Calculated properties

compound, space group, case, functional, remark, V/N [Å³/atom]
Al4PN3, P-43m, -, PET-OMAD-S (machine-learned potential), -, 12.7
AsB4N3, No. 38, -, rVV10, -, 11.3
Si4TaTi, No. 22, -, PBE, -, 14.4
Hf2S4Se2Zr, No. 156, -, PET-MAD-S 1.6+D3(BJ) (machine-learned potential), -, 23.3
ordered Cd0.2Hg0.8S, No. 119, -, PBE, -, 26.8
Al3As2InN2, No. 156, ordered P3m1 structure with 6% unlike-atom pairs, CHGNet 0.3.0 (machine-learned potential), doubtful: it relaxed to a cell whose proportions differ from the given one's by over 8%, 17.1
InGaN2, P3m1, P3m1 order with 50% unlike pairs, PET-OMat-S (machine-learned potential), -, 13.9
Pt2S8SnTi, No. 12, +3.6% (001) biaxial strain, GFN1-xTB (tight binding), doubtful: it relaxed to a cell whose proportions differ from the given one's by over 8%, 20.1
ordered Ga0.875Al0.125Sb, No. 25, -1.6% (001) biaxial strain, LDA, -, 27.4
ordered Sn0.25Ge0.375Si0.375, No. 6, +2.4% (001) biaxial strain, r2SCAN, -, 25.5
wurtzite beryllium monosulfide, No. 186, at 10 gigapascals, PBEsol, -, 13.0
double hexagonal close-packed elemental magnesium, -, initial space group P63/mmc, PBE, -, 22.9
In2Al2AsSb3, Imm2, at 1 GPa, PET-OMat-S (machine-learned potential), -, 25.5
Cd2HgF6, C2/m, -, PBEsol, -, 13.5
AlGaIn2SSe3, No. 156, +1.6% uniaxial deformation along [1-100], PET-MAD-S 1.6+D3(BJ) (machine-learned potential), -, 26.3
GePdTa, No. 129, -, PBEsol, -, 16.5